Computed values

crystal	symmetry	method	incompressibility [GPa]
Ni₃Co	I4/mmm, tetragonal	r2SCAN	220